DFT results

According to rev-vdW-DF2, solid Rh(hfac)(C2H4)2 (molecular crystal, space group Pnma, 4 formula units per primitive cell) (remark: this method missed its lab check on differences between like compounds; probably too high, as the crystal has no thermal expansion or disorder) has an entropy of sublimation at 298 K and 1 bar of 224 J/(mol K).